Calculated properties

Formula & Symmetry & Functional & Result \\
\hline
orthorhombic AlCu2Zn3 & #70 & r2SCAN meta-GGA & Cu 3d orbital occupancy per atom 9.8; Cu 3d-band center vs. EF (occupied states) -3.88 eV; Zn 3d orbital occupancy per atom 10; Zn 3d-band center vs. EF (occupied states) -8.24 eV; Al 3p orbital occupancy per atom 3.3; Al 3p-band center vs. EF (occupied states) -4.41 eV \\
orthorhombic SSb2Sr4 & #64 & r²SCAN+rVV10 & Sb 5s orbital occupancy per atom 1.8; centroid of the occupied Sb 5s PDOS (E_VBM = 0) -7.87 eV; Sb 5p orbital occupancy per atom 4.9; centroid of the occupied Sb 5p PDOS (E_VBM = 0) -0.98 eV; S 3p orbital occupancy per atom 5.4; centroid of the occupied S 3p PDOS (E_VBM = 0) -3.38 eV \\
monoclinic iron oxyfluoride (FeOF) & #4 & r²SCAN+U & Fe 3d orbital occupancy per atom 5.6; centroid of the occupied Fe 3d PDOS (E_VBM = 0) -5.60 eV; O 2p orbital occupancy per atom 5.2; centroid of the occupied O 2p PDOS (E_VBM = 0) -2.43 eV; F 2p orbital occupancy per atom 5.7; centroid of the occupied F 2p PDOS (E_VBM = 0) -4.34 eV \\
monoclinic LaPS4 & #11 & r²SCAN+rVV10 & La 5d orbital occupancy per atom 1.7; La 4f orbital occupancy per atom 0.2; centroid of the occupied La 4f PDOS (E_VBM = 0) -1.66 eV; P 3p orbital occupancy per atom 2.8; S 3p orbital occupancy per atom 4.6; centroid of the occupied S 3p PDOS (E_VBM = 0) -2.46 eV \\
monoclinic Ag2AsCr2S6 & #12 & r2SCAN meta-GGA & Ag 4d orbital occupancy per atom 9.8; centroid of the occupied Ag 4d PDOS (E_VBM = 0) -3.78 eV; Cr 3d orbital occupancy per atom 4.7; centroid of the occupied Cr 3d PDOS (E_VBM = 0) -2.40 eV; As 4s orbital occupancy per atom 1.8; centroid of the occupied As 4s PDOS (E_VBM = 0) -10.77 eV \\
PdH6C4O4 & P21/m & r²SCAN+rVV10 & Pd 4d orbital occupancy per atom 8.6; centroid of the occupied Pd 4d PDOS (E_VBM = 0) -2.88 eV; H 1s orbital occupancy per atom 0.6; centroid of the occupied H 1s PDOS (E_VBM = 0) -6.41 eV; C 2p orbital occupancy per atom 2.5; centroid of the occupied C 2p PDOS (E_VBM = 0) -6.75 eV \\
TiIr4Zn2Sn & P4/mmm & r2SCAN meta-GGA & Sn 5s orbital occupancy per atom 1.3; Sn 5s-band center vs. EF (occupied states) -9.44 eV; Sn 5p orbital occupancy per atom 3.0; Sn 5p-band center vs. EF (occupied states) -5.27 eV \\
orthorhombic In13Mg11 & #65 & r2SCAN meta-GGA & In 5s orbital occupancy per atom 1.4; In 5s-band center vs. EF (occupied states) -5.38 eV; In 5p orbital occupancy per atom 2.6; In 5p-band center vs. EF (occupied states) -3.04 eV \\
YFe3 & P63/mmc & r2SCAN meta-GGA & Y 4d orbital occupancy per atom 2.4; Y 4d-band center vs. EF (occupied states) -1.87 eV; Fe 3d orbital occupancy per atom 6.8; Fe 3d-band center vs. EF (occupied states) -2.26 eV \\
AgTaTe4 & P-1 & r²SCAN+rVV10 & Te 5p orbital occupancy per atom 4.2; Te 5p-band center vs. EF (occupied states) -3.25 eV \\
orthorhombic CoCs2Se4V & #70 & r²SCAN+rVV10 & Cs 5p orbital occupancy per atom 6.0; centroid of the occupied Cs 5p PDOS (E_VBM = 0) -8.91 eV; Co 3d orbital occupancy per atom 7.6; centroid of the occupied Co 3d PDOS (E_VBM = 0) -2.50 eV; V 3d orbital occupancy per atom 3.8; centroid of the occupied V 3d PDOS (E_VBM = 0) -2.67 eV \\
orthorhombic Ba4Fe2O10Pt & #64 & r²SCAN+U & O 2p orbital occupancy per atom 5.1; centroid of the occupied O 2p PDOS (E_VBM = 0) -2.81 eV \\
tetragonal GePtSi2Sr & #107 & r2SCAN meta-GGA & Pt 5d orbital occupancy per atom 9.0; Pt 5d-band center vs. EF (occupied states) -4.55 eV; Ge 4s orbital occupancy per atom 1.5; Ge 4s-band center vs. EF (occupied states) -8.81 eV; Ge 4p orbital occupancy per atom 3.1; Ge 4p-band center vs. EF (occupied states) -3.56 eV \\
monoclinic LiCl·2H2O & #14 & r²SCAN+rVV10 & O 2p orbital occupancy per atom 5.0; centroid of the occupied O 2p PDOS (E_VBM = 0) -3.61 eV; H 1s orbital occupancy per atom 0.4; centroid of the occupied H 1s PDOS (E_VBM = 0) -6.34 eV; Cl 3p orbital occupancy per atom 5.7; centroid of the occupied Cl 3p PDOS (E_VBM = 0) -0.52 eV \\
monoclinic Na2NpS4Tl & #10 & r2SCAN meta-GGA & S 3p orbital occupancy per atom 4.6; centroid of the occupied S 3p PDOS (E_VBM = 0) -2.30 eV \\
tetragonal dysprosium chromate (DyCrO4) & #98 & r²SCAN+U & Dy 5d orbital occupancy per atom 1.1; centroid of the occupied Dy 5d PDOS (E_VBM = 0) -4.68 eV; Cr 3d orbital occupancy per atom 3.9; centroid of the occupied Cr 3d PDOS (E_VBM = 0) -4.98 eV; O 2p orbital occupancy per atom 4.8; centroid of the occupied O 2p PDOS (E_VBM = 0) -4.08 eV \\
Zr12In3Bi & Pmmm & r2SCAN meta-GGA & Zr 4d orbital occupancy per atom 3.1; Zr 4d-band center vs. EF (occupied states) -1.42 eV; In 5s orbital occupancy per atom 1.1; In 5s-band center vs. EF (occupied states) -6.25 eV; In 5p orbital occupancy per atom 2.6; In 5p-band center vs. EF (occupied states) -2.23 eV \\
tetragonal Pd14SbSn & #123 & r2SCAN meta-GGA & Sb 5s orbital occupancy per atom 1.5; Sb 5s-band center vs. EF (occupied states) -10.32 eV; Sb 5p orbital occupancy per atom 3.0; Sb 5p-band center vs. EF (occupied states) -4.94 eV \\
monoclinic Mn5O12Sn & #12 & r²SCAN+U+rVV10 & Mn 3d orbital occupancy per atom 4.8; centroid of the occupied Mn 3d PDOS (E_VBM = 0) -3.82 eV; Sn 5s orbital occupancy per atom 0.6; centroid of the occupied Sn 5s PDOS (E_VBM = 0) -6.22 eV; Sn 5p orbital occupancy per atom 0.8; centroid of the occupied Sn 5p PDOS (E_VBM = 0) -4.18 eV \\
orthorhombic F6FrMo & #71 & r²SCAN+U & Mo 4d orbital occupancy per atom 3.1; centroid of the occupied Mo 4d PDOS (E_VBM = 0) -5.41 eV; F 2p orbital occupancy per atom 5.5; centroid of the occupied F 2p PDOS (E_VBM = 0) -4.25 eV \\
wurtzite-stannite Ag2GeS4Zn & - & r2SCAN meta-GGA & Ge 4p orbital occupancy per atom 2.2; S 3p orbital occupancy per atom 4.9; centroid of the occupied S 3p PDOS (E_VBM = 0) -3.27 eV \\
tetragonal CaNi2Sn2 & #139 & r2SCAN meta-GGA & Ni 3d orbital occupancy per atom 9.0; Ni 3d-band center vs. EF (occupied states) -1.75 eV; Sn 5s orbital occupancy per atom 1.5; Sn 5s-band center vs. EF (occupied states) -7.81 eV; Sn 5p orbital occupancy per atom 3.3; Sn 5p-band center vs. EF (occupied states) -2.94 eV \\
tetragonal Mn2MoPt9 & #123 & r2SCAN meta-GGA & Mo 4d orbital occupancy per atom 5.1; Mo 4d-band center vs. EF (occupied states) -3.53 eV; Mn 3d orbital occupancy per atom 5.5; Mn 3d-band center vs. EF (occupied states) -2.93 eV; Pt 5d orbital occupancy per atom 9.0; Pt 5d-band center vs. EF (occupied states) -3.65 eV \\
orthorhombic strontium aluminate (SrAl2O4) & #40 & r2SCAN meta-GGA & Al 3p orbital occupancy per atom 0.7; centroid of the occupied Al 3p PDOS (E_VBM = 0) -2.88 eV; O 2p orbital occupancy per atom 5.3; centroid of the occupied O 2p PDOS (E_VBM = 0) -1.88 eV \\